{"formula": "reaction Cu(hfac)2* → Cu(CF3C(O)CC(CF3)O)(hfac)* + H* on Al-terminated θ-CuAl2(001) precovered with 1.6 CH3CH(CH2)CH3 per nm²", "case": "1.83 nm² cell, hfac: hexafluoroacetylacetonate", "xc": "harmonic transition-state theory on r²SCAN+rVV10//rev-vdW-DF2", "remark": "the same calculation in rev-vdW-DF2 missed its lab check on clean surfaces' barriers; the layer has a lower arrangement that the search missed; the surface itself rearranges; the layer rearranges into a lower form than its reference; may be too fast, as any rise to the separated fragments isn't counted", "log10 of the probability of reaction per impinging gas molecule at 300 °C, provided the layer does not block it": 0.0}
{"formula": "the reaction HCOOH* → COOH* + H* on Rh(111) precovered with 1.3 (Cp) per nm²", "case": "1.57 nm² cell", "xc": "harmonic transition-state theory on r²SCAN+rVV10//rev-vdW-DF2", "remark": "the same calculation in rev-vdW-DF2 missed its lab check on clean surfaces' barriers; any barrier to entering the layer is left out; the slab's lower magnetic state isn't used", "log10 of the probability of reaction per impinging gas molecule at 300 °C, provided the layer does not block it": 0.0}
{"formula": "CH₃CH₂OH(ads) → CH₃CHOH(ads) + H(ads) on Ru(0001) at an O precoverage of 9.8 nm⁻²", "case": "1.02 nm² cell", "xc": "harmonic transition-state theory on rev-vdW-DF2", "remark": "this method missed its lab check on clean surfaces' barriers; the barrier may be too high, as the path starts above the reactants' lowest state; any barrier to entering the layer is left out", "log10 of the probability of reaction per impinging gas molecule at 300 °C, provided the layer does not block it": -3.5}
{"formula": "reaction SiH3CH3* → SiH2CH3* + H* on Si-terminated PtSi(011) (axes b < a < c) precovered with 4.4 PF3 per nm²", "case": "1.58 nm² cell", "xc": "harmonic transition-state theory on optB88-vdW//rev-vdW-DF2", "remark": "the same calculation in rev-vdW-DF2 missed its lab check on clean surfaces' barriers; the layer has a lower arrangement that the search missed; counts from the reactant's rearranged layer; the search may have missed a lower arrangement of the layer; any barrier to entering the layer is left out", "log10 of the probability of reaction per impinging gas molecule at 300 °C, provided the layer does not block it": -6.1}